the reaction Ru(CH2CHCH2)2(cod)(g) + 14 NH3(g) → Ru(s) + 14 HCN(g) + 25 H2(g) (cod: 1,5-cyclooctadiene) was studied in rev-vdW-DF2 (remark: this method missed its lab check, putting depositions too far uphill), where its reaction energy (electronic) equals 30.35 eV, its free energy change of the reaction at 200 °C, 1 bar of each gas equals 8.93 eV, its free energy change of the reaction at 300 °C, 1 bar of each gas equals 5.66 eV and its free energy change of the reaction at 400 °C, 1 bar of each gas equals 2.33 eV.